Simulation summary

Crystal & Case & Functional & Remark & Result \\
\hline
(010) β-Ga$_2$O$_3$ hydroxylated to 5.8 bridging and 5.8 terminal OH/nm² & C atom (in C4H10AlO; bonded to H, O and 2 C) of the adsorbed product of the step O-H* + AlMe2(OiPr) → O-AlMe(OiPr)* + CH4, at a coverage of 0.73/nm² & HSE06 ΔSCF on r2SCAN+rVV10 geometries & its lab check passed, but had no case like this; the product may have lower forms & E$_B$(C 1s) (adsorbate-free surface E$_{vac}$ = 0, calibrated to one experimental line) 291.47 eV \\
bare Ir(111) surface & C atom (in CH3; bonded to 3 H, and to Ir of the surface) of the adsorbed product of the step OMe* → O* + CH3* (earlier: OMe is adsorbed alone), at a coverage of 0.98/nm² & PBEsol ΔSCF on r2SCAN+rVV10 geometries & the product may have lower forms & binding energy of the C 1s photoemission line (zero at the Fermi level, calibrated using one measured line) 282.60 eV \\
(OH + H)/Si(100)-(2×1) (one pair per dimer, all OH on one side of the row) & C atom (in C10H10Ni; bonded to H, 2 C and Ni; one of 8 alike) of reacted NiCp2 (inserted into a surface Si-Si bond), at a coverage of 0.85/nm² & r2SCAN ΔSCF on r2SCAN+rVV10 geometries & its lab check passed, but had no case like this; the surface is metastable, as it has a lower form; other products may be lower & E$_B$(C 1s) (adsorbate-free surface E$_{vac}$ = 0, calibrated to one experimental line) 289.12 eV \\
AlN(0001) with 75% OH and 25% H$_2$O on the top-layer Al sites & C atom (in C8H26HfN4; bonded to 3 H and N; one of 8 alike) of reacted Hf(NMe2)4 (turned into C8H26HfN4 (with H2 from the slab, on O)), at a coverage of 1.00/nm² & HSE06 ΔSCF on r2SCAN+rVV10 geometries & its lab check passed, but had no case like this; the slab has an unscreened polarization field; the surface is metastable, as it has a lower form; the slab's own field lowers the top's lines by roughly 0.55 eV against the substrate's; other products may be lower & E$_B$(C 1s) (adsorbate-free surface E$_{vac}$ = 0, calibrated to one experimental line) 291.64 eV \\
OH-terminated amorphous Al$_2$O$_3$ (7.2 OH nm⁻²) & C atom (in C2H6Al; bonded to 3 H and Al; one of 2 alike) of the adsorbed product of the step O-H* + AlMe3 → O-AlMe2* + CH4, at a coverage of 0.90/nm² & PBEsol ΔSCF on r2SCAN+rVV10 geometries & its lab check passed, but had no case like this; one small patch, and a learned potential made the glass; the surface is metastable, as it has a lower form; the product may have lower forms & E$_B$(C 1s) (adsorbate-free surface E$_{vac}$ = 0, calibrated to one experimental line) 288.68 eV \\
($\bar{1}$11)-oriented monoclinic HfO$_2$ after surface hydroxylation (2.3 × 10¹⁴ terminal and 2.3 × 10¹⁴ bridging OH groups/cm²) & C atom (in C16H40N4Ta; bonded to 2 H, N and C; one of 6 alike) of reacted Ta(NtBu)(NEt2)3 (turned into C16H40N4Ta (with H from the slab, on O)), at a coverage of 0.57/nm² & PBEsol ΔSCF on r2SCAN+rVV10 geometries & its lab check passed, but had no case like this; other products may be lower & E$_B$(C 1s) (adsorbate-free surface E$_{vac}$ = 0, calibrated to one experimental line) 290.33 eV \\
bare Ta(110) surface & C atom (in C5O5W; bonded to O and W; one of 2 alike) of reacted W(CO)6 (split into C5O5W (on Ta) and CO (on Ta)), at a coverage of 0.81/nm² & RPBE ΔSCF on r2SCAN+rVV10 geometries & its lab check passed, but had no case like this; other products may be lower & binding energy of the C 1s photoemission line (zero at the Fermi level, calibrated using one measured line) 285.54 eV \\
bare Cu(111) surface & C atom (bonded to H and 2 C) of intact adsorbed 2,2,6,6-tetramethyl-3,5-heptanedione (enol), at a coverage of 0.67/nm² & RPBE ΔSCF on r2SCAN+rVV10 geometries & its lab check passed, but had no case like this & binding energy of the C 1s photoemission line (zero at the Fermi level, calibrated using one measured line) 284.24 eV \\
α-SiO$_2$(0001) (quartz) with 9.7 geminal Si–OH groups per nm² & C atom (in a molecule with no bond to the surface; bonded to 3 H and C) of intact adsorbed acetic acid, at a coverage of 0.70/nm² & r2SCAN ΔSCF on r2SCAN+rVV10 geometries & its lab check passed, but had no case like this & E$_B$(C 1s) (adsorbate-free surface E$_{vac}$ = 0, calibrated to one experimental line) 291.68 eV \\
clean cubic TaN(100) in a distorted geometry & C atom (bonded to 2 H, O and C; one of 4 alike) of intact adsorbed Si(OEt)4, at a coverage of 0.65/nm² & PBEsol ΔSCF on r2SCAN+rVV10 geometries & its lab check passed, but had no case like this; the thin slab distorts; the surface is metastable, as it has a lower form; the slab is probably too thin, so it may be 0.4 eV off; the hole is probably overscreened in this small cell & binding energy of the C 1s photoemission line (zero at the Fermi level, calibrated using one measured line) 287.24 eV \\
fluorinated wurtzite ZnO(10$\bar{1}$0) slab, 11.9 F per nm² & C atom (bonded to 3 H and N; one of 4 alike) of intact adsorbed SiMe2(NMe2)2, at a coverage of 0.75/nm² & PBEsol ΔSCF on r2SCAN+rVV10 geometries & its lab check passed, but had no case like this; the surface is metastable, as it has a lower form; a bond of the surface opens & E$_B$(C 1s) (adsorbate-free surface E$_{vac}$ = 0, calibrated to one experimental line) 291.72 eV \\
bare Ru(0001) surface & C atom (in C14H18Ru; bonded to 3 C and Ru) of reacted Ru(EtCp)2 (rearranged), at a coverage of 0.99/nm² & r2SCAN ΔSCF on r2SCAN+rVV10 geometries & its lab check passed, but had no case like this; other products may be lower; a charge-transfer final state, so the main line may lie higher & binding energy of the C 1s photoemission line (zero at the Fermi level, calibrated using one measured line) 284.67 eV \\
bare (001) surface of C54-TiSi$_2$ & C atom (bonded to 2 Si and 3 Ti of the surface) of reacted CF (split into C (on Si and Ti) and F (on Ti)), at a coverage of 0.64/nm² & r2SCAN ΔSCF on r2SCAN+rVV10 geometries & its lab check passed, but had no case like this; the thin slab distorts; the surface is metastable, as it has a lower form; other products may be lower & binding energy of the C 1s photoemission line (zero at the Fermi level, calibrated using one measured line) 282.64 eV \\
Si$_{0.5}$Ge$_{0.5}$(100)(2×1) surface with one chlorine atom bonded to each end of every dimer & C atom (in C2H5; bonded to 3 H and C) of reacted GaEt3 (split into C4H10ClGa (with Cl from the slab, on Cl) and C2H5 (on Ge)), at a coverage of 0.82/nm² & PBEsol ΔSCF on r2SCAN+rVV10 geometries & its lab check passed, but had no case like this; one random arrangement of the alloy; other products may be lower & E$_B$(C 1s) (adsorbate-free surface E$_{vac}$ = 0, calibrated to one experimental line) 289.70 eV \\
bare (100) face of MgO & C atom (bonded to 3 F and C; C-F 1.33 to 1.37 Å, C-C 1.53 Å) of intact adsorbed hexafluoroacetylacetone (enol), at a coverage of 0.71/nm² & HSE06 ΔSCF on r2SCAN+rVV10 geometries & its lab check passed, but had no case like this; at best metastable, as a reacted form is lower; a bond of the surface opens; less sure, as electrons probably drifted into a level that the hole pulls down & E$_B$(C 1s) (adsorbate-free surface E$_{vac}$ = 0, calibrated to one experimental line) 296.81 eV \\
(OH + H)/Ge(100)-(2×1) (one pair per dimer, all OH on one side of the row) & C atom (in C2H6In; bonded to 3 H and In; one of 2 alike) of the adsorbed product of the step O-H* + InMe3 → O-InMe2* + CH4, at a coverage of 0.78/nm² & HSE06 ΔSCF on r2SCAN+rVV10 geometries & its lab check passed, but had no case like this; the product may have lower forms & E$_B$(C 1s) (adsorbate-free surface E$_{vac}$ = 0, calibrated to one experimental line) 288.44 eV \\